Ag2PtF6 (space group P4_2/mnm, tetragonal) / r²SCAN / elastic bulk modulus 50 GPa
LiH2C5O4 (space group P-1, triclinic) / HSE06 / optical permittivity ε_opt 2.60 / refractive index 1.61 / birefringence magnitude 0.332 / R (below E_g) 0.055 / electronic contribution to the polarizability 10.5 Å³ per formula unit
Ca2Ti3O8 (space group C2/m, monoclinic), holes / HSE06+SOC / Seebeck coefficient S at T = 600 K and doping concentration 1e+18 cm⁻³ 792 uV/K / Seebeck coefficient S at T = 600 K and doping concentration 1e+19 cm⁻³ 593 uV/K / Seebeck coefficient S at T = 600 K and doping concentration 1e+20 cm⁻³ 396 uV/K / Seebeck coefficient S at T = 600 K and doping concentration 1e+21 cm⁻³ 202 uV/K
Sr4RuO6 (space group R-3c, rhombohedral) / r²SCAN (remark: without LO-TO splitting) / ω_max(Γ) 581 1/cm
brannerite-type MgV2O6 (space group C2/m, monoclinic) / r2SCAN+rVV10 / √⟨u²⟩ per Cartesian component for Mg at 298 K 0.090 Å / √⟨u²⟩ per Cartesian component for V at 298 K 0.081 Å / √⟨u²⟩ per Cartesian component for O at 298 K 0.103 Å
Ti2Pt2InBi (space group I-42d, tetragonal) / r²SCAN / r.m.s. amplitude of thermal vibration of Ti along the c-axis at T = 298 K 0.073 Å / u_rms of Ti perpendicular to c at 298 K 0.074 Å / r.m.s. amplitude of thermal vibration of Pt along the c-axis at T = 298 K 0.073 Å / u_rms of Pt perpendicular to c at 298 K 0.073 Å / r.m.s. amplitude of thermal vibration of In along the c-axis at T = 298 K 0.075 Å / u_rms of In perpendicular to c at 298 K 0.078 Å
Sc2Rh4InGa (space group P4/mmm, tetragonal) / r²SCAN / maximum phonon energy 37 meV
NaAlMo2O8 (space group C2/c, monoclinic) / r²SCAN / vibrational Helmholtz free energy at 50 K 74 meV per atom / vibrational Helmholtz free energy at 100 K 73 meV per atom / vibrational Helmholtz free energy at 200 K 62 meV per atom / vibrational Helmholtz free energy at 298 K 45 meV per atom / vibrational Helmholtz free energy at 600 K -42 meV per atom / vibrational Helmholtz free energy at 1000 K -212 meV per atom
Ba2ScWO6 (space group R-3m, rhombohedral) / r2SCAN+U / volume 13.8 Å³ per atom
CsICl2 (space group R-3m, rhombohedral), calculated at 300 K / r2SCAN+rVV10 / lattice contribution to the thermal conductivity 0.72 W/(m·K) / isotopically pure lattice thermal conductivity 0.73 W/(m·K) / κ_lat (grain size 100 nm) 0.65 W/(m·K) / phonon thermal diffusivity D_ph 0.61 mm²/s / C_V 1.17 MJ/(m³ K) / anharmonic linewidth/frequency (heat-capacity-weighted, %) 7.1
BaTeO4 (space group P2_1/c, monoclinic), calculated at 600 K / r²SCAN / lattice thermal conductivity along the a axis 1.0 W/(m·K) / lattice thermal conductivity along the b axis 1.5 W/(m·K) / lattice thermal conductivity κ_l in the c direction 0.84 W/(m·K)
MgNiGe2O6 (space group C2/c) / r2SCAN+U and HSE06 / ω_LO,max 890 1/cm